Simulation summary

Nb5GaSn2 (space group C2/c), neutral Nb vacancy (15-fold site), 32-atom cell by HSE03 -> electronic DOS in a window of about ±0.4 eV centered on the Fermi energy 0.527 states/eV per atom
Zr3AlO (space group Cmcm) by EV93 -> electronic DOS in a window of about ±0.4 eV centered on the Fermi energy 0.591 states/eV per atom